According to optB88-vdW, Ni$_2$Pt$_2$GeSi$_3$ [Pm, no. 6] (remark: doubtful: it includes the strain energy of another functional's geometry) has a heat of formation of -0.46 eV atom⁻¹. According to GGA-PBEsol, InGaScAl$_3$N$_6$ [Cm, no. 8] has a heat of formation of -1.11 eV atom⁻¹. At the GGA-PBEsol level, a (100)-oriented NiCo$_2$Si$_6$ surface [Immm, no. 71] (5.7-Å-thick slab) shows a ⟨d$_{NN}$⟩ of 2.285 Å, a distance between the top and bottom atomic planes of the slab of 3.759 Å and a minimum nearest-neighbour distance of 2.271 Å. At the HSE06@PBE level, a sheet of Sn2GeSe6 [P-31m] (3 layers) shows a calculated band gap of 0.90 eV. At the GGA-PBEsol level, substitutional cobalt on the manganese site in manganese aluminum boride MAB phase [Cmmm, no. 65] (1-in-10 replacement) shows a substitution energy E$_{sub}$ of 0.45 eV. At the MACE-MPA-0 (machine-learned potential) level, neutral boron at an interstitial site in Be$_5$Zr [P6/mmm, no. 191] (Zr-rich case, periodic cell with 54 atoms) shows an energy of formation of 1.87 eV. At the r2SCAN+D3(BJ) level, a (100)-oriented SrAuSi$_3$ surface [I4mm, no. 107] (8.8-Å-thick slab) shows a WF of 3.73 eV. According to r2SCAN meta-GGA, CaSn$_3$Se$_2$S$_2$ [P4/mmm, no. 123] has a heat of formation of -0.89 eV atom⁻¹.